According to one-shot HSE06 on r2SCAN+rVV10 orbitals and geometries, an isolated slab with 4 metal-atom layers built from bulk ferroelectric Pca21 HfO₂ in the (101) orientation (polar axis c, with 1 × (F⁻ added on the positive face and O replaced by F on the negative face) per 36 Å² cell) (remark: not checked against measurements; the k-mesh can miss a band edge) has an IP of the P+ surface of 7.60 eV, an ionization potential (IP) of the negative polar face of 8.29 eV, an E_vac − E_CBM at the positive polar face of 2.22 eV, an electron affinity of the negative polar surface of 2.91 eV and a calculated bandgap (counting any surface states) of 5.38 eV.
According to PBEsol + Boltzmann transport, single H atom adsorbed on the fcc Ir(110) surface in each periodic cell (125 Å² surface cell) (remark: the same calculation in r2SCAN missed its lab check) has a complement of the specularity parameter, 1 - p (0 for specular scattering) of 0.525, a Δρ·d per surface, thick-film limit, averaged over current directions of 3.65 μΩ cm nm, a one surface's contribution to (ρ − ρ_0)d in a thick film with current along [11̄0] of 2.73 μΩ cm nm, a one surface's contribution to (ρ − ρ_0)d in a thick film with current along [001] of 4.57 μΩ cm nm, a cross section for diffuse scattering per defect of 4.6 Å² and a Δ(ρd) at 1 defect/nm², relative to the clean surface of 0.32 μΩ cm nm.